DFT results

Q: What does DD-RSH-CAM give for P on O's site in anatase TiO2 in I41/amd (remark: this charge state isn't settled)?
A: The shortest P–O bond length, q = +7 is 1.57 angstrom, the off-center displacement of P (charge state +7) is 1.87 angstrom, the shortest P–O bond length, q = +5 is 1.55 angstrom, the off-center displacement of P (charge state +5) is 1.45 angstrom, the shortest P–Ti bond length, q = -1 is 2.26 angstrom and the off-center displacement of P (charge state -1) is 0.70 angstrom.

Q: What does LAK on r2SCAN geometries give for an O atom (bonded to 3 In and 1 Zn; 3.09 Å from the defect) at interstitial H (charge -1; as H on metal; nearest metals Zn at 1.8 Å, In at 2.0 Å, In at 2.1 Å, Zn at 3.2 Å and In at 3.3 Å) in amorphous In-Ga-Zn-O (In:Ga:Zn = 10:1:1) (remark: such values missed their lab check; a learned potential made the glass; usually not the lowest form at this charge)?
A: The NQCC C_Q for ¹⁷O is -1.28 MHz.

Q: What does optB88-vdW//r2SCAN+rVV10 give for a full inhibitor layer of thiophene (bound by thiophene → C4H4S*) on Mo (110), bare (2.6 molecules per nm² in a 1.54 nm² surface cell) (remark: r2SCAN+rVV10 missed its lab check on layers' densities and losses; a denser layer of further products may form)?
A: The reaction energy per molecule, averaged over the layer is -3.90 eV and the adsorption reaction energy of the weakest-bound molecule in the layer (negative = exothermic) is -3.90 eV.

Q: What does LAK on r2SCAN geometries give for an O atom (bonded to 4 In; 3.03 Å from the defect) at an O vacancy holding one H (charge -1; as H on metal; the missing O was bonded to 3 In; nearest metals In at 2.1 Å, In at 2.4 Å, In at 2.5 Å, In at 3.2 Å and In at 3.6 Å) in non-crystalline In2O3 (remark: such values missed their lab check; a learned potential made the glass; it may ionize in a larger cell; metals trap two of the electrons, and in HSE06 such forms are almost never as stable as charge +1; includes a lasting rearrangement of the glass)?
A: The NQCC C_Q for ¹⁷O is -2.73 MHz.

Task: estimate the DFT-r2SCAN result for an O atom (bonded to 3 In; 2.48 Å from the defect) at an O vacancy holding two H (charge +2; as one H on metal and a hydroxyl; the missing O was bonded to 2 In and 1 Ga; nearest metals Ga at 1.8 Å, In at 2.4 Å, Zn at 2.9 Å, In at 3.0 Å and In at 3.7 Å) in amorphous InGaZnO4 quenched at 270 K/ps (remark: not checked against measurements; a learned potential made the glass; without the cell's charged background, about 0.2 eV higher per unit of positive charge; with the core hole its sign may differ).
Answer: O 1s BE shift (initial state only) vs. mean O BE of the defect-free film 0.26 eV and O 1s binding energy shift in the initial-state approximation, relative to the same atom without the defect 0.28 eV

Task: estimate the RPBE result for Cu3Sn in P63/mmc (remark: not checked against measurements).
Answer: electron-phonon coupling constant λ 0.327, transport electron-phonon coupling constant λ_tr along a 0.363, λ_tr along the c axis 0.322 and Allen-Dynes logarithmic average phonon frequency 10.1 meV

Q: What does ωB97M-V//ωB97X-D3(BJ) give for the gas-phase dissociation MoO2(acac) → MoO(acac) + O (acac: acetylacetonato) (remark: not checked against measurements; a ground state's spin is unsure)?
A: The bond strength (BDE, 0 K) is 6.37 eV.

Q: What does DFT-PBEsol give for H at the Ru(0001)/N-terminated WC-type TaN(0001) coincidence interface (one solute atom per 1.01 nm², with TaN strained 2.2% and 2.2% to fit a 16:13 surface-cell match at 13.9° rotation) (remark: not checked against measurements; an idealized interface, with no sites tried inside the TaN)?
A: The solute binding energy at the most stable site relative to an interstitial site in bulk Ru, negative if bound is 0.02 eV.

Task: estimate the r2SCAN + a Boltzmann size-effect model result for ZrGa2-type Al2Ti ((101) top surface, current along [10-1], single crystal, fully diffuse surfaces, setting with a < b) (remark: not checked against measurements; its bulk resistivity comes from a calculation that missed its lab check).
Answer: resistivity at 295 K for a film thickness of 5 nm 39.5 μΩ·cm, resistivity at 295 K for a film thickness of 10 nm 28.4 μΩ·cm and resistivity at 295 K for a film thickness of 20 nm 22.5 μΩ·cm

Task: estimate the ωB97M-V/SMD//B3LYP-D4 result for the aqueous oxidation of the Si-H bond of Si(SiH3)(CH3)(OH)-H (a cluster model of silicon with carbon) by HO2⁻ (3 additional explicit water molecules, 1 M etchant, stepwise oxidation) (remark: this method missed its lab check).
Answer: Gibbs free energy barrier at 25 °C (largest rise from the reactants or any preceding minimum) 65.7 kJ/mol, base-10 logarithm of the per-bond Eyring rate in s⁻¹ at 25 °C and an etchant concentration of 1 mol L⁻¹ 1.3 and log10 of the dilute-limit bimolecular TST rate constant per bond in M⁻¹ s⁻¹ at 25 °C 2.1

Task: estimate the rev-vdW-DF2//r2SCAN+rVV10 result for the reaction Ru(dmbd)(CO)3 → Ru(dmbd)(CO)2* + CO* (Ru(dmbd)(CO)3 = tricarbonyl(2,3-dimethylbutadiene)ruthenium) on bare TiN(100) surface (1.16 nm² supercell) (remark: not checked against measurements).
Answer: ΔE_r for forming the adsorbed products from the non-interacting reactants, with the surface annealed -0.96 eV

Task: estimate the DD-PBE0 on HSE06 geometries result for the Cl_O-Va_O associate in monoclinic ZrO2 (charge -2, spin 1/2, on the O site with 4 Zr at a mean 2.21 Å and the O site with 3 Zr at a mean 2.09 Å, about C1 symmetry, nucleus: Zr with 6 O at 2.10 to 2.30 Å, with the most spin) (remark: hardly checked against measurements for such a metal; the orbital term is left out, and may be large; the isotropic part lacks core polarization).
Answer: b(⁹¹Zr) (axial hf coupling, A∥ = a + 2b) 6.50 MHz

Q: What does rev-vdW-DF2 give for the reaction CH2N* → HCN* + H* on Rh(111) (remark: not checked against measurements)?
A: The Δ_rE for separately adsorbed species is 0.14 eV.

Q: What does transition-state theory on CCSD(T)//PBE0-D3(BJ) with Lindemann falloff give for the gas-phase reaction Al(CH3O)Cl2 → AlHCl2 + HCHO (remark: the same calculation in ωB97M-V missed its lab check on main-group rates; the saddle lies below the separated products)?
A: The log10 of the first-order rate constant in s⁻¹ at 300 °C under 100 Pa of N2 is -4.2.

Task: estimate the DLPNO-CCSD(T)/CBS//B3LYP-D4 plus ωB97M-V/SMD solvation result for the oxidation of the Ge-Si bond in the SiGe cluster model GeH2(SiH3)-SiH3 by aqueous peracetic acid (+3 explicit H2O, 1 M etchant, 1-step oxidation) (remark: this method missed its lab check).
Answer: Gibbs free energy of the reactant complex relative to the separated reactants at 25 °C 26.4 kJ/mol, Gibbs energy of the transition state relative to the separated reactants (Ge-O forms, Si-O forms, Ge-Si breaks, O-O breaks and 2 H transfers, 25 °C) 114.5 kJ/mol and ΔG of the product complex vs. separated reactants (25 °C) -402.1 kJ/mol

Q: What does r2SCAN-D4//ωB97X-D3(BJ) give for gaseous Cu(N2) (name: (dinitrogen)copper) (remark: not checked against measurements)?
A: The vertical IP is 8.14 eV, the adiabatic ionization energy is 6.93 eV, the vertical electron affinity (VEA) is 1.26 eV, the adiabatic electron affinity is 1.26 eV and the vertical detachment energy (VDE) of the anion is 1.27 eV.

Task: estimate the r2SCAN-D4//PBE0-D3(BJ) result for the gas-phase reaction ZnCl(dmae) → ZnCl + dmae (dmae: 2-dimethylaminoethoxo) (remark: not checked against measurements).
Answer: bond-breaking enthalpy at 298 K 374.0 kJ/mol

Q: What does r2SCAN ΔSCF on HSE06 geometries give for an O atom (bonded to 2 Si at 1.59 to 1.72 Å with an angle of 131°; 2.3 Å from the defect's centre; 1.2 Å into the amorphous SiO2 from the interface) at interstitial H (charge -1; 0.1 Å into the Si from the interface) in a stack of SiO2 on (110) silicon (remark: atoms' shifts narrowly missed their lab check; one small model of the interface)?
A: The E_B − ⟨E_B⟩ for O 1s (average taken inside the amorphous SiO2 without the defect) is -2.28 eV.

Q: What does r2SCAN with HSE06 band edges give for an As_Hf center in monoclinic HfO2 (remark: this method missed its lab check)?
A: The highest stable charge state is 1 e and the lowest stable charge state is -1 e.

Task: estimate the detailed balance with unit sticking on optB88-vdW//rev-vdW-DF2 result for c-C(CH2CH3)CH2CH2CH2CH/Ni(111) (remark: the same calculation in rev-vdW-DF2 missed its lab check on binding energies).
Answer: base-10 logarithm of the desorption rate constant in s⁻¹ at 200 °C 6.5, base-10 logarithm of the desorption rate constant in s⁻¹ at 300 °C 8.5 and base-10 logarithm of the desorption rate constant in s⁻¹ at 400 °C 9.9

Task: estimate the r2SCAN + a Boltzmann size-effect model result for Ta2Si in I4/mcm ((110) single crystal, in-plane transport perpendicular to [001], fully diffuse surface scattering (p = 0)) (remark: not checked against measurements; its bulk resistivity comes from a calculation that missed its lab check).
Answer: resistivity at 295 K for a film thickness of 5 nm 59.8 μΩ·cm, resistivity at 295 K for a film thickness of 10 nm 51.0 μΩ·cm and resistivity at 295 K for a film thickness of 20 nm 46.7 μΩ·cm

Task: estimate the DFT-r2SCAN result for an In atom (neighbours O at 2.01, 2.08, 2.10, 2.10 and 2.24 Å; nearest metal Ga at 3.00 Å; 3.69 Å from the defect) at an O vacancy (charge +1; the missing O was bonded to 2 Ga; nearest metals Ga at 1.9 Å, Ga at 2.4 Å, Zn at 2.7 Å, Ga at 2.9 Å and Zn at 3.0 Å) in amorphous In-Ga-Zn-O (In:Ga:Zn = 1:4:1) (remark: a learned potential made the glass; this form is never the stable one in HSE06).
Answer: s-orbital spin population in the atom's PAW sphere 0.002 electrons, n_p↑ − n_p↓ within the atomic PAW sphere 0.000 electrons and d spin density integrated over the atom's PAW sphere 0.000 electrons

Task: estimate the ωB97X-D3(BJ) result for gaseous SiHMe(OEt)2⁺ (doublet, cation of: diethoxy(methyl)silane (DEMS)).
Answer: θ_max(C–Si–O) 103 deg, smallest H–Si–O bond angle 114 deg, θ_max(H–Si–O) 119 deg and O–Si–O valence angle 118 deg

Task: estimate the B3LYP-D4/C-PCM with 12 explicit outer waters result for the neutral complex [Te(OH)6] in water (octahedral coordination, spin singlet).
Answer: d_avg(Te–OH) 1.968 angstrom, mean number of H-bonds donated by the solute to the outer waters 6 and average number of HBs accepted from the outer solvating waters 4.7

Q: What does r2SCAN+rVV10 with HSE06 band edges give for interstitial B in trigonal Te in P3121 (in the growth that favours it most, with chemical potentials relative to the elements of 0 eV for B) (remark: an unsure finite-size correction; a lower state may be missing; the defect may not keep this charge in a larger cell; not checked against measurements)?
A: The defect formation energy at the valence band maximum (q = -2) is 3.81 eV.

Task: estimate the DFT-PBEsol result for a foreign Cd atom on the (111) crystal face of Pd in Fm-3m (unreconstructed (557) slab with close-packed, square-faceted steps and 13.4 Å terraces, Cd embedded in the outermost layer on step-foot Pd sites at 8.2 Å intervals along the step) (remark: converged only to about 0.04 eV).
Answer: work function change relative to the clean surface 0.00 eV

Q: What does HSE06 (partly with r2SCAN force constants) + T-matrix and Boltzmann transport give for Ni on C's site in 4H-SiC in P63mc (4H polytype, quasi-cubic (k) C site, charge +2, Ni relaxed off the site, like an interstitial beside a vacancy, no free-carrier scattering, averaged over directions) (remark: the same calculation in r2SCAN missed its lab check on dopants that give free carriers; the defect's scattering is probably a little low; from a small supercell, whose images affect the defect strongly)?
A: The defect concentration for a 10% reduction in lattice thermal conductivity at 300 K is 1.4e+18 cm⁻³ and the defect concentration for a 50% reduction in lattice thermal conductivity at 300 K is 2.6e+19 cm⁻³.

Q: What does DFT-r2SCAN give for an In atom inserted into amorphous Si4O5N2 (for q = +1, averaged over cells with only the lowest-energy site of each counted) (remark: a learned potential made the glass)?
A: The Bader charge of In is 0.83 e and the net spin moment is 0 Bohr magnetons.

Q: What does ωB97X-D3(BJ) give for gaseous ZnCl(OPh)⁻ (doublet, anion of: chloro(phenoxo)zinc)?
A: The net Hirshfeld charge on the Zn atom is 0.12 e, the net Hirshfeld charge on the Cl atom is -0.47 e, the Hirshfeld charge on the phenoxo ligand is -0.65 e, the net Hirshfeld spin population at the Zn site is 0.83, the net Hirshfeld spin population at the Cl site is 0.10 and the Hirshfeld spin population on the phenoxo ligand is 0.07.

Task: estimate the harmonic transition-state theory on RPBE//rev-vdW-DF2 result for Al(N(CH3)2)2(Me-amd)* → Al(N(CH3)2)(Me-amd)* + N(CH3)2* on the Al/Rh-terminated RhAl(110) surface (Me-amd: N,N'-dimethylacetamidinate) (remark: the barrier may be far too high, as the path may not begin at the reactant's lowest pose).
Answer: log10(k_f/s⁻¹) at 200 °C 4.8, log10(k_f/s⁻¹) at 300 °C 6.4, log10(k_f/s⁻¹) at 400 °C 7.6, lg(k_rev/s⁻¹) at 300 °C, site-normalised, unit coverages -2.1 and reactive sticking coefficient at 300 °C (log10) -16.3

Task: estimate the PBE0-D3(BJ) result for the gas-phase reaction BiH2(NMe2) → BiH3 + MeN=CH2 (remark: not checked against measurements).
Answer: enthalpy change of the reaction at 298 K 73.0 kJ/mol and entropy change of the reaction at 298 K and 1 bar 147 J/(mol K)

Task: estimate the scalar-relativistic MP2 result for an isolated pair of neutral V and Lu atoms (lowest electronic state found, spin-unrestricted) (remark: unlike r2SCAN's).
Answer: number of unpaired electrons (n_α − n_β) at r = 0.8 Å 0.00, number of unpaired electrons (n_α − n_β) at r = 1.3 Å 2, number of unpaired electrons (n_α − n_β) at r = 2 Å 0.00 and number of unpaired electrons (n_α − n_β) at r = 2.2 Å 0.00